First-principles data

Compound  Space group  Method  Result
tetragonal palladium copper gallium arsenide (Pd4CuGaAs)  P4/mmm  DFT-HSE06  theoretical band gap 0.00 eV
tetragonal La-Ag-Ga compound LaAgGa6  P4/mmm  PET-OMAD-S (machine-learned potential)  elastic constant C44 33.43 GPa; Poisson's ratio (Hill average) 0.393; longitudinal speed of sound in a polycrystal 3.543 km/s; transverse speed of sound in a polycrystal 1.489 km/s; elastic Debye temperature 186.5 K